Calculated properties

formula, symmetry, system, method, electronic density of states near the Fermi level (within about 0.4 eV) [states/eV per atom]
Hf₇TaN₄, P3m1, lattice fixed to that of TaNb₇N₄, r2SCAN+SOC, 0.526